WC-type TaN, [1-100]–[11-20] shear strain: +2.25% by HSE06 hybrid DFT => calculated bandgap energy 0.00 eV [measured: unstrained TaN (ε, hexagonal B35): band gap 0 eV (a metal, no gap)]
MgLa2Zn3 (space group P4/mmm) by HSE06 hybrid DFT => calculated bandgap energy 0.00 eV
Cu5AuSn2 (space group Amm2) by r2SCAN meta-GGA => calculated bandgap energy 0.00 eV
CaNi2Sb2O4Se2 (space group I4/mmm), uniaxial strain ε = +2.4% along [110] by rev-vdW-DF2 => calculated bandgap energy 0.00 eV
WMo3S6Se2 (space group Imm2), under 0.5 GPa by GFN1-xTB (tight binding) (remark: doubtful: it relaxed to a cell whose proportions differ from the given one's by over 8%) => calculated bandgap energy 0.76 eV
MgTi4N5 (space group Immm) by HISS => calculated bandgap energy 0.00 eV
Na2CdPbO4 (space group P2/m) by HSE06 hybrid DFT => calculated bandgap energy 1.96 eV
Sb2Te3 (space group R-3m), -1.5% biaxial strain in the (10-10) plane by OFR2 => calculated bandgap energy 0.00 eV [measured: unstrained Sb2Te3 (rhombohedral, R-3m): band gap 0.3 eV]
Mn2NiMoO6 (space group R3), under 2 GPa by HSE06 hybrid DFT (remark: doubtful) => calculated bandgap energy 0.00 eV
BeTe (space group F-43m), +2.4% uniaxial strain along [110], other dimensions held by GAM => calculated bandgap energy 2.10 eV [measured: unstrained BeTe (F-43m): band gap 2.8 eV (indirect)]
LaNiAl (space group P-6m2) by MS-PBEl => calculated bandgap energy 0.00 eV [measured: LaNiAl (phase not stated): band gap 0 eV (a metal, no gap)]
TaWSi2 (space group R-3m) by DFT (PBEsol) => calculated bandgap energy 0.00 eV
Sn4SiGe3 (space group R3m), uniaxial strain ε = -0.75% along [0001] by DFT (PBEsol) => calculated bandgap energy 0.00 eV
Ba2SbTaO6 (space group C2/m) by B3LYP => calculated bandgap energy 3.13 eV
Sc2Ru3Co (space group R-3m), uniaxial strain ε = -1% along [0001] by DFT-LDA => calculated bandgap energy 0.00 eV
Hf6CoSe2 (space group P-62m) by WC => calculated bandgap energy 0.00 eV